Calculations on monoclinic Ag<sub>2</sub>CdSiSe<sub>3</sub>Te [No. 8] (at 0.5 GPa) with PBEsol yield a volume of 26.0 Å³/atom. Calculations on tetragonal BaMg<sub>2</sub>LaFe [No. 123] (+2% biaxial strain in the (001) plane, other dimensions held) with MACE-MPA-0 (machine-learned potential) yield an energy relative to the unstrained cell of 5.037 meV/atom and a mean in-plane stress, positive in tension of 1.331 GPa. With HSE06, we obtain for monoclinic CoTi<sub>2</sub>Te<sub>4</sub> [No. 12] (remark: doubtful: it includes the strain energy of another functional's geometry) a formation energy of -0.54 eV/atom. With LDA+U, we obtain for cubic CaNi<sub>3</sub>O<sub>4</sub> [No. 223] a calculated band gap of 1.78 eV. Calculations on α-Zn<sub>3</sub>P<sub>2</sub> [No. 137] with PBEsol (remark: doubtful: the gap is so narrow that the bands may be inverted) yield a hole mass (harmonic mean over directions) of 0.202 m_e. With MVS, we obtain for monoclinic Na<sub>3</sub>BrI<sub>2</sub> [No. 8] (P1 order) an electron effective mass of 0.41 m_e. With HSE06, we obtain for tetragonal Sr<sub>2</sub>Cu<sub>2</sub>MgO<sub>2</sub>Se<sub>2</sub> [No. 139] (at 8 GPa) a volume of 15.5 Å³/atom. Calculations on orthorhombic AgS<sub>2</sub>TaO<sub>7</sub> [No. 63] with r²SCAN+D3(BJ) yield a volume of 13.5 Å³/atom.